Calculated properties

[revPBE] Ca6As3BrCl2 (space group P31m): computed band-gap energy = 1.91 eV
[GGA-PBEsol] NiCu (space group C2/m), (100) surface, 8.1 Å film: computed band-gap energy = 0.00 eV
[r²SCAN+SOC] PdAu, (110)-oriented slab, parent-cubic {100} orientation, thickness of about 10 Å, with replacement of the outermost gold by platinum (remark: doubtful): work function Φ = 5.39 eV
[r²SCAN] Ni2CuSn (space group Amm2), Ga(Sn) (site 1 of 2), substitution level 1/8 (remark: doubtful: it includes the strain energy of another functional's geometry): substitutional energy = -0.48 eV